We ran r2SCAN+rVV10 on the reaction O-H* + Ta(OEt)5 → O-Ta(OEt)4* + EtOH (first ligand exchange) on SiO₂(101) (α-cristobalite, 4.9 single silanols/nm²) (1.63 nm² cell) and found that its ZPE contribution to E_a (from the adsorbed state) is -0.06 eV, its vibrational zero-point contribution to the saddle-point energy relative to the reactants at infinite separation is -0.07 eV, its ZPE correction to the pre-reaction adsorption energy is -0.01 eV and its vibrational zero-point energy of the separated products relative to the separated reactants is 0.00 eV.

When the reaction Si-H* + Fe(iPr-amd)2 → Si-Fe(iPr-amd)* + HiPr-amd (ligand exchange on a hydrogen-ended surface; iPr-amd = N,N'-diisopropylacetamidinato) on dimerized Si(100)-(2×1), θ(H) = 1 ML, one H on every dimer atom (1.18 nm² cell) is calculated with r2SCAN+rVV10 (remark: crowded by its periodic images), the ZPE(TS) − ZPE(adsorbed state) is -0.06 eV and the change in the transition-state energy on including ZPE, versus separated reactants is -0.07 eV.

When the ligand transfer F* + Sn(acac)2 → acac* + SnF(acac), which hands acac to a top Sn atom (originally bonded to 5 O and 1 F) on fluorinated (110) surface of rutile SnO₂ bearing 9.3 F atoms per nm² (1.29 nm² cell) is calculated with r2SCAN+rVV10 (remark: a structure isn't fully relaxed; crowded by its periodic images; its electronic state is in doubt; sensitive to the slab's thickness; the saddle may be that of another motion), the ΔE_ZPE for the barrier measured from the adsorbed state is -0.04 eV and the difference in zero-point vibrational energy between the transition state and the separated reactants is -0.02 eV.

We ran r2SCAN+rVV10 on the etch step (*Ge)2(*SiCl)GeCl → (*Ge)2GeCl2 + *Si (Cl moving from its neighbour; once the site has reacted with 1 Cl2) on Si₀.₅Ge₀.₅(100)-p(2×2) buckled-dimer surface, no adsorbates (1.22 nm² cell) (remark: one random arrangement of the alloy) and found that its ΔZPE for the barrier (transition state minus initial state) is -0.04 eV.

We ran r2SCAN+rVV10 on the ligand transfer F* + Al(C2H5)3 → C2H5* + AlF(C2H5)2, which hands C2H5 to a top Al atom (originally bonded to 3 O and 3 F) on fluorinated alpha-Al₂O₃(0001), 15.3 F/nm² (1.37 nm² cell) and found that its ΔE_ZPE for the barrier measured from the adsorbed state is -0.02 eV, its difference in zero-point vibrational energy between the transition state and the separated reactants is -0.02 eV and its ZPE correction to the adsorption energy before reaction is 0 eV.

When the reaction AlMe2* → AlMe* + Me* (further dissociation; following AlMe3 → AlMe2* + Me*; the grafted Al is bonded to two O of the surface) on (101)-oriented anatase TiO₂ with a clean surface (1.16 nm² cell) is calculated with r2SCAN+rVV10, the ZPE correction to the barrier is -0.01 eV and the ΔZPE of reaction is 0.01 eV.

When the etch step (*NH)(*O)SiF2 + HCl(g) → (*O)SiClF2···*NH2 (HCl adding across the Si-N back bond; once the site has reacted with 1 HF) on amorphous Si2N2O with 1.7 NH2, 3.4 OH and 3.4 NH per nm² (at the Si that starts bonded to F at 1.58, F at 1.60, O at 1.62 and N at 1.68 Å, 1.18 nm² cell) is calculated with r2SCAN+rVV10 (remark: a proton is already shared or passed in the adsorbed state; one patch of a glass that a learned potential made; one site of one small amorphous model; other bonds change too; the saddle covers only a later part of the step; the surface is metastable, as it has a lower form), the zero-point vibrational energy (ZPVE) correction to the barrier height from the adsorbed state is 0.04 eV.

When the ligand transfer F* + AlCl(CH3)2 → Cl* + AlF(CH3)2, which hands Cl to a top Hf atom (originally bonded to 6 F) on HfF₄ (1̄11) surface (1.78 nm² cell) is calculated with r2SCAN+rVV10, the ΔE_ZPE for the barrier measured from the adsorbed state is 0.00 eV, the difference in zero-point vibrational energy between the transition state and the separated reactants is 0.08 eV, the ZPE correction to the adsorption energy before reaction is 0.08 eV and the difference in zero-point vibrational energy between the separated products and the separated reactants is 0.00 eV.

We ran r2SCAN+rVV10 on the etch step (*Ge)2(*GeH)GeF + F(g) → (*Ge)(*GeH)GeF2 + *Ge• (F• breaking the Ge-Ge back bond) on (2×1) Ge(100) with H on every dimer atom, one each (1.28 nm² cell) (remark: its electronic state is in doubt; the etchant has already bound at the start; the saddle may be that of another motion) and found that its change in activation energy on including zero-point energy, with the barrier taken from the path's initial configuration is -0.02 eV and its difference in zero-point vibrational energy between the transition state and the separated reactants is 0.03 eV.

We ran r2SCAN+rVV10 on the etch step *GaF + HF(g) → *GaF-F + H (on 1 N) (HF splitting its H-F bond) on GaN(101̄0) with each surface Ga terminated by one F and each surface N by one H (0.99 nm² cell) (remark: the saddle covers only a later part of the step) and found that its zero-point vibrational energy (ZPVE) correction to the barrier height from the adsorbed state is -0.09 eV and its transition-state ZPVE relative to that of the separated reactants is -0.01 eV.

We ran r2SCAN+rVV10 on the reaction OH* + EtOH → OEt* + H2O (surface group's replacement) on hydroxylated β-Ga₂O₃(010) with 5.8 terminal and 5.8 bridging OH/nm² (1.37 nm² cell) and found that its ZPE(TS) − ZPE(adsorbed state) is -0.12 eV, its change in the transition-state energy on including ZPE, versus separated reactants is -0.05 eV, its ZPE correction to the adsorption energy of the unreacted adsorbed state is 0.07 eV and its zero-point vibrational contribution to the energy of reaction, from isolated reactants to isolated products is -0.06 eV.

When the ligand transfer O* + Hacac → O-H* + acac*, which hands acac to a top La atom (originally bonded to 6 O) on clean (0001)-oriented surface of La₂O₃ in the hexagonal phase (1.20 nm² cell) is calculated with r2SCAN+rVV10, the ΔE_ZPE for the barrier measured from the adsorbed state is -0.03 eV, the difference in zero-point vibrational energy between the transition state and the separated reactants is -0.02 eV, the ZPE correction to the adsorption energy before reaction is 0.01 eV and the ZPVE correction to ΔE_rxn (product relative to separated reactants) is 0.01 eV.

When the reaction GaCl3(g) + H* → GaCl2* + HCl(g) (exchange with a surface group; the molecule's Cl atom bonds to the surface group's H atom, and the rest of the molecule stays on the surface) at a surface N atom on H-covered InN(000-1) (H on three top atoms in four, 1.30 nm² cell) is calculated with r2SCAN+rVV10 (remark: the saddle may be that of another motion), the ZPE(TS) − ZPE(adsorbed state) is -0.15 eV and the change in the transition-state energy on including ZPE, versus separated reactants is -0.11 eV.

We ran r2SCAN+rVV10 on the reaction O-H* + O-Zn(OH)* → (O)2Zn* + H2O (condensation; following O-H* + ZnMe2 → O-ZnMe* + CH4 and then O-ZnMe* + H2O → O-Zn(OH)* + CH4; the grafted Zn is bonded to one O and one OH of the surface) on hydroxylated wurtzite ZnO(0001) with 5.6 bridging OH/nm² (1.08 nm² cell) (remark: the polar slab has an unscreened field) and found that its ZPE correction to the barrier is 0.01 eV.

When the etch step *Hf + *OH + HCl(g) + H2O(g) → *Hf-Cl + H2O(g) + H2O(g) (HCl turning OH into H2O, with H2O as the proton's relay) on aminated monoclinic HfO2(001), with 3.8 bridging NH2 and 3.8 bridging OH per nm² (1.06 nm² cell) is calculated with r2SCAN+rVV10 (remark: the path doesn't form the gaseous product; the surface is metastable, as it has a lower form), the ΔE_ZPE for the barrier measured from the adsorbed state is -0.03 eV and the difference in zero-point vibrational energy between the transition state and the separated reactants is 0.12 eV.